Calculations on Gd3O4 (P-31m) with r2SCAN meta-GGA yield a mean atomic volume of 15.6 Å³/atom.

Calculations on Al6NbW2O9 (P-3) (spin-unpolarized) with r2SCAN meta-GGA yield a mean atomic volume of 10.1 Å³/atom.

Calculations on Y2Pt2Te5 (P-1) with r2SCAN+rVV10 yield a density of 7.48 g/cc, an E_hull (compound itself excluded from the hull) of 74 meV atom⁻¹, a cohesive energy of the solid of 4.75 eV per atom and a N(EF) of 0.24 per eV per atom.

Calculations on CuIn2Si2N5 (C2) with r2SCAN meta-GGA yield a mean atomic volume of 12.7 Å³/atom.